crystal, space group, case, theory, electronic DOS in a window of about ±0.4 eV centered on the Fermi energy [states/eV per atom], spin polarization near EF [%], max. atomic spin moment ms [Bohr magnetons]
Zr3Mn8Si, "P3m1, #156", FM ordering, PBE, 1.181, 3.89, 1.011